Computed values

We ran DFT-r2SCAN on the Au-Ni compound AuNi2 in I4/mmm, #139 and found that its mean density of states in a window of roughly ±0.4 eV centred on E_F is 0.945 states/eV per atom, its near-E_F spin polarization is -67.42 %, its highest phonon frequency at q = 0 for the cell used in the calculation is 257.3 cm-1 and its largest single-site spin moment (m_max) is 0.750 Bohr magnetons.